Formula; Space group; Case; Theory; Remark; Result
unimolecular gas-phase decomposition of TiF3(NH2) to TiF3 + NH2; -; -; CCSD(T)//ωB97X-D3(BJ); not checked against measurements; dissociation energy at 0 K 3.62 eV
P_Ti in TiSi(210) (Si/Ti-terminated, site depth 5.1 Å); -; axes b < c < a, P relaxes off the site; r²SCAN+rVV10 on rescaled rev-vdW-DF2 geometries; the same calculation in rev-vdW-DF2 missed its lab check on pure metals; ΔE for host + PH3(g) → host with P in place of one Ti + 3/2 H2(g) + Ti(s) 3.72 eV
wurtzite ZnO with Li on 4.17% of the cation sites and Al on 4.17% of the cation sites; -; stress-free, one quasi-random Zn44Li2Al2O48 cell; HSE06; not checked against measurements; "static relative permittivity εr normal to c at constant strain 8.08; static dielectric tensor component ε33 at fixed strain 9.03"
bare Cu(111); -; "tetrakis(dimethylamido)hafnium adsorbed on a full inhibitor layer of butyl(dimethylamino)dimethylsilane (bound by SiMe2(nBu)(NMe2) → SiC8H20N* + ½ H2; 1.3 per nm²), 1.48 nm² cell, gas at 10 Pa"; transition-state theory on rev-vdW-DF2//r²SCAN+rVV10; "not checked against measurements; with estimated vibrations"; log10 of the equilibrium site occupancy (fraction of sites) by the intact molecule at 250 °C, neglecting reactions -8.9
clean NiSi(010) (Pnma setting, b the shortest axis); -; N atom (bonded to H and 2 C, and to Si of the surface) of intact adsorbed HNMe2, surface coverage 0.89 nm⁻²; r²SCAN on r²SCAN+rVV10 geometries; "the thin slab distorts; the surface is metastable, as it has a lower form"; "net Bader charge of the nitrogen atom in the ground state -1.37 e; Bader charge on N in the core-hole state, including the charge of the hole -1.32 e; increase in the adsorbate's Bader electron population with the core hole (an overestimate of the charge transfer) 0.38"
ligand substitution [Co(H2O)6]²⁺ + C2H2N3⁻ ⇄ [Co(C2H2N3)(H2O)5]⁺ + H2O in aqueous medium; -; ligand, in any protonation state: 1,2,3-triazole; ωB97M-V/SMD//B3LYP-D4 with 12 explicit outer waters; "this method missed its lab check; the method's mean absolute error on like measurements is 1.8 log units"; "common logarithm of the equilibrium binding constant at 25 °C 6.3; standard free energy of reaction (ΔG°_r, 25 °C) -35.7 kJ/mol"
layer of atomic H on the Si-terminated C54-TiSi2(111) surface; -; axes a < b < c, 10.3 H atoms/nm²; RPBE on rescaled rev-vdW-DF2 geometries; "the same calculation in rev-vdW-DF2 missed its lab check on pure metals; the clean surface is partly reconstructed; the layer reconstructs the surface, and other reconstructions may be lower"; mean adsorption energy per H atom (H taken from gaseous ½ H2, negative if exothermic) -0.04 eV
CH2CO adsorbate on Pt(111); -; -; r²SCAN+rVV10//rev-vdW-DF2; the same calculation in rev-vdW-DF2 missed its lab check; "adsorption energy E_ads (negative = bound) -2.11 eV; formation energy referenced to gas-phase CH4, H2O and H2 2.18 eV"
Ag self-diffusion along the Σ17 (410)[001] symmetric tilt grain boundary in fcc Ag; -; -; PBEsol; "the same calculation in r2SCAN missed its lab check; may depend on the cell's width"; activation energy difference relative to bulk diffusion, along the easiest direction -1.45 eV
gas-phase dissociative electron attachment e⁻ + Co(OMe) → Co⁻ + OCH3; -; -; PBE0-D3(BJ)//ωB97X-D3(BJ); "not checked against measurements; a ground state's spin is unsure"; thermodynamic threshold (T = 0 K) 1.92 eV
ZrO2; P42/nmc; interstitial Ar; r²SCAN with HSE06 band edges; "a lower state may be missing; the carriers may be the host's own; an unsure finite-size correction; the host's gap may be too narrow; the carriers probably lie mostly on the host's atoms"; "trap level Et − Ev (2+/4+) 1.48 eV; trap depth Ec − Et (2+/4+) 4.23 eV"
cubic RuAl; Pm-3m, No. 221; isolated [100] nanowire with a diameter of 1.17 nm, made, wire stoichiometry Al12Ru12, 24 atoms in the 1D unit cell, temperature 300 K, axial current flow; r²SCAN; "not checked against measurements; magnetic here, unlike the bulk, perhaps spuriously; functionals differ widely on its moments"; "ballistic conductance G with a rigid -0.2 eV shift of the Fermi level 13.9 G₀; ballistic conductance G with a rigid -0.1 eV shift of the Fermi level 12.3 G₀; ballistic conductance G with a rigid +0.1 eV shift of the Fermi level 13.7 G₀; ballistic conductance G with a rigid +0.2 eV shift of the Fermi level 12.9 G₀"
atomic F adsorbed on hydroxylated wurtzite ZnO(0001), with 5.6 bridging OH per nm²; -; coverage of 0.92 nm⁻²; RPBE-D3//r²SCAN+rVV10; "not checked against measurements; a self-trapped state could be lower; the gap nearly closes, so it's sensitive to the cell and method; the slab has an unscreened polarization field"; "adsorption energy (negative if bound) -2.95 eV; ΔE_ads relative to ½ F2(g) -1.97 eV"
Mo(110), with half a layer of O in threefold hollows (2×1); -; In atom (bonded to 3 C, and to O of the surface) of intact adsorbed InMe3, coverage 0.89 per nm²; RPBE ΔSCF on r²SCAN+rVV10 geometries; "not checked against measurements; at best metastable, as a reacted form is lower"; core-level In 3d5/2 binding-energy shift (relative to In bonded to 3 C in gaseous InMe3, after adding the adsorbate-free surface's work function) -1.90 eV
CH2CHCCH* dissociation to CH2CHCC* and H* on the Mo/N termination of β-Mo2N(001); -; -; rev-vdW-DF2; "this method missed its lab check; the program warned about an electronic state"; "ETS − EIS, with the adsorbed reactant as initial state 0.42 eV; transition-state energy referenced to the vapor-phase reactant -3.23 eV"
Sc-doped layered hexagonal GaN (25% of cation sites, layers held flat); -; +1% biaxial strain relative to the wurtzite phase's (0001) plane, one Ga36Sc12N48 SQS cell; LDA; not checked against measurements; "a lattice parameter 3.271 Å; unit-cell dimension along the c axis 4.744 Å"
gas-phase reaction GaEt3(NH3) → GaEt3 + NH3; -; -; a collision-limit estimate on PBE0-D3(BJ); not checked against measurements; "upper bound on log10(k∞/s⁻¹) at 200 °C 9.7; upper bound on log10(k∞/s⁻¹) at 300 °C 11.0; upper bound on log10(k∞/s⁻¹) at 400 °C 11.8"
aqueous cleavage of the Si-N bond of SiF2-NH in the ring SiF2NH(SiH2NH)2 (a cluster model of silicon nitride) by HF with H3O⁺; -; with 3 extra water molecules treated explicitly, 1 mol L⁻¹ preassembled etchant, via an associative pathway; ωB97M-V/SMD//B3LYP-D4; "this method missed its lab check; in ωB97M-V/SMD it lies below a neighboring minimum, so is no barrier from that side"; Gibbs energy of activation for TS1 measured from the separated reactants (Si-F formation and H transfer, 25 °C) 24.3 kJ/mol
gaseous SbI2⁺; -; singlet, cation of: antimony diiodide; ωB97X-D3(BJ); -; "Sb partial atomic charge (Hirshfeld) 0.63 e; charge on each iodine atom by Hirshfeld partitioning 0.18 e"
polar orthorhombic (Pca21) HfO2 with Sn on 6.25% of the cation sites and uncompensated vacancies on 3.12% of the O sites; -; stress-free, one quasi-random Hf30Sn2O62 cell, uniform polarization reversal with the polar and spacer layers swapping roles; PBEsol; not checked against measurements; "reaction energy of polarization switching, E_final − E_initial, without dopant rearrangement 42.1 meV per formula unit; half the switched polarization along c 49.3 μC/cm²"
benzotriazole adsorbed on bare CoSi2(111), ending in a Si-Co-Si trilayer; -; molecular adsorption, coverage 0.91 nm⁻²; r²SCAN+rVV10 in VASP; not checked against measurements; adsorption energy (negative if bound) -1.55 eV
vacancy-compensated Y-doped Pca2₁ Hf0.5Zr0.5O2, Y on 6.25% of cation sites and vacancies on 1.56% of O sites; -; (111) film, equibiaxial strain +1%, one SQS realization (Hf15Zr15Y2O63), lowest unconstrained path found for polarization switching in 32 f.u.; r²SCAN; not checked against measurements; transition-state energy for polarization switching, relative to the initial polar state 32.4 meV per formula unit
adsorbed CH on Rh(111) with preadsorbed O at 7.9 atoms/nm²; -; slab cell with a surface area of 1.01 nm²; RPBE//rev-vdW-DF2; "the same calculation in rev-vdW-DF2 missed its lab check on clean surfaces; the layer rearranges into a higher form than its reference, and a lower one may exist; the search may have missed a lower arrangement of the layer"; "energy of formation from CH4(g) and H2(g) 1.88 eV; change in adsorption energy relative to the clean surface (positive = weaker binding) 0.86 eV"
nitrogen–krypton neutral-atom pair in isolation; -; lowest state identified, spin-unrestricted SCF; scalar-relativistic r²SCAN; -; "total spin squared ⟨S²⟩ at an interatomic distance of 0.4 Å 0.75; total spin squared ⟨S²⟩ at an interatomic distance of 0.45 Å 0.75; total spin squared ⟨S²⟩ at an interatomic distance of 0.5 Å 0.75; total spin squared ⟨S²⟩ at an interatomic distance of 0.6 Å 0.75; total spin squared ⟨S²⟩ at an interatomic distance of 0.7 Å 0.75; total spin squared ⟨S²⟩ at an interatomic distance of 0.8 Å 0.75"
reaction Ru(CH3NC(CH3)NCH2)(Me-amd)(CO)2* → Ru(Me-amd)(CO)2* + CH3NC(CH3)NCH2* on Ru(10-11); -; Me-amd: N,N'-dimethylacetamidinate; RPBE//rev-vdW-DF2; the top lies below the separated reactants or products; ETS − EIS, with the adsorbed reactant as initial state -0.39 eV
H2 adsorbed on Al-terminated θ-CuAl2(001) precovered with 4.8 N(CH3)2 per nm²; -; 1.46 nm² cell; rev-vdW-DF2; "the surface itself rearranges; the search may have missed a lower arrangement of the layer"; r(H–H) within the adsorbate 0.75 Å
gaseous Pt(acac)2; -; name: bis(acetylacetonato)platinum; ωB97X-D3(BJ); -; ZPE 6.239 eV
monoclinic InGaZnO4; P2/m, No. 10; Si-vacancy pair (Si_Ga–V_O), cations ordered, O site, first shell of 1 Ga + 3 In with mean distance 2.15 Å, m_tot = 1 μB at q = +2 and 0 μB at q = +1, metastable (not lowest-energy) state at q = +1; HSE06; "one charge is never the lowest (negative U); the pair isn't bound at some charges; from an extrapolated curve; such barriers missed their lab check, and real ones can be far lower"; "classical thermal barrier for electron capture from the 1D configuration-coordinate model, starting charge state +2 0.05 eV; non-radiative electron-capture barrier by Marcus theory, starting from charge state +2 0.07 eV; Marcus barrier for hole capture in charge state +1 1.08 eV"
gaseous di-sec-butylamine (HNsBu2); -; "C atom (bonded to 2 H and 2 C; one of 2 alike), isolated gas-phase molecule"; RPBE ΔSCF on r²SCAN+rVV10 geometries; -; "C 1s BE (vs. E_vac, one-point calibration to experiment) 290.16 eV; C 1s binding energy shift relative to C bonded to 4 H in gas-phase CH4 -0.68 eV"
gas-phase dissociation Sn(OMe) → Sn + OCH3; -; -; ωB97M-V//ωB97X-D3(BJ); "not checked against measurements; an atom's spin-orbit lowering may be too small"; dissociation energy at 0 K 3.08 eV
Si (Fd-3m) doped with 1.85 at.% substitutional Te (9.2×10²⁰ cm⁻³); -; neutral dopants on a regular lattice, r2SCAN cell of the dopant-free crystal, SOC off; LAK on r²SCAN geometries; not checked against measurements; εF − εc for the undoped host with a jellium background at matched electron concentration 0.375 eV
amorphous Si3N4, surface groups: 4.3 NH2/nm² + 4.3 NH/nm²; -; "reaction C5H9O2* + H2 → tBuCOOH + H* at a full inhibitor layer of pivalic acid (bound by tBuCOOH + NH2* → C5H9O2* + NH3; 3.4 per nm²), in-plane cell area 1.16 nm²"; ωB97M-V//r²SCAN+rVV10; "r2SCAN+rVV10 missed its lab check on layers' densities and losses; a higher saddle may lie on the way; its edge-sharing tetrahedra may be unusually reactive; one patch of a glass that a learned potential made; the slab has a lower form"; "transition-state energy relative to the separated reactants 1.99 eV; largest barrier from a minimum on the path itself 1.99 eV"